First-principles data

compound; space group; measured; theory; remark; result
BrIrSe; No. 216; -; HSE06 hybrid DFT; -; computed minimum direct energy gap 1.95 eV
I2PdRhSe2; No. 12; -; HSE06 hybrid DFT; -; computed minimum direct energy gap 0.88 eV
O8Se2SrTl2; No. 166; -; HSE06 hybrid DFT; -; computed minimum direct energy gap 5.45 eV
Fe2KLaO5; No. 123; -; r2SCAN+U; -; computed minimum direct energy gap 2.18 eV
SrLa2Si2O8; R-3m; -; HSE06 hybrid DFT; -; computed minimum direct energy gap 5.50 eV
BrF4Li5; No. 87; -; r2SCAN0; -; "computed minimum direct energy gap 9.47 eV; density 2.89 g/cm³; energy relative to the most stable decomposition products 183 meV/atom"
BiO3Rb; No. 143; -; r2SCAN meta-GGA; -; computed minimum direct energy gap 1.39 eV
Ga2Si2O7; C2/m; -; HSE06 hybrid DFT; -; computed minimum direct energy gap 5.74 eV
MgN3SrV; No. 15; -; r2SCAN meta-GGA; -; computed minimum direct energy gap 0.58 eV
O4Sr2Tc; No. 139; -; r2SCAN meta-GGA; -; computed minimum direct energy gap 1.91 eV
CdPt(BO3)2; R-3; -; HSE06 hybrid DFT; -; computed minimum direct energy gap 4.14 eV
Cl6MgNiRb2; No. 164; -; r2SCAN+rVV10; -; computed minimum direct energy gap 2.69 eV
Br3PbTl; No. 63; -; HSE06 hybrid DFT; -; computed minimum direct energy gap 3.26 eV
AlF6KTl2; No. 225; -; HSE06 hybrid DFT; -; "computed minimum direct energy gap 5.89 eV; density 5.81 g/cm³; energy relative to the most stable decomposition products -4 meV/atom"
K2LiAlP2; Ibam; -; HSEsol; -; "computed minimum direct energy gap 2.99 eV; density 2.15 g/cm³; energy relative to the most stable decomposition products -76 meV/atom"
CaCs2F6Mg; No. 194; -; r2SCAN0; -; "computed minimum direct energy gap 10.55 eV; density 4.37 g/cm³; energy relative to the most stable decomposition products 1 meV/atom"
CdIn2P3Rb; No. 194; -; HSE06 hybrid DFT; -; computed minimum direct energy gap 0.59 eV
MgPtF6; R-3; -; HSE06 hybrid DFT; -; computed minimum direct energy gap 4.73 eV
ClHfLuN2; No. 156; -; HSE06 hybrid DFT; -; computed minimum direct energy gap 3.37 eV
CuGaTe2; No. 33; CuGaTe2 (chalcopyrite, I-42d): band gap 1.23 eV; HSE06 hybrid DFT; -; computed minimum direct energy gap 1.46 eV
CrO6U; No. 82; -; r2SCAN+U; -; computed minimum direct energy gap 1.95 eV
Nd2Dy4O9; Cm; -; HSE06 hybrid DFT; 4f levels left out; computed minimum direct energy gap 5.42 eV
rhombohedral perovskite AlBiO3; -; density 8.201 g/cm³ (perovskite, from unit-cell volume); r2SCANh; -; "computed minimum direct energy gap 4.20 eV; density 8.53 g/cm³; energy relative to the most stable decomposition products 57 meV/atom"
Hg2O; No. 56; -; HSE06 hybrid DFT; -; computed minimum direct energy gap 1.78 eV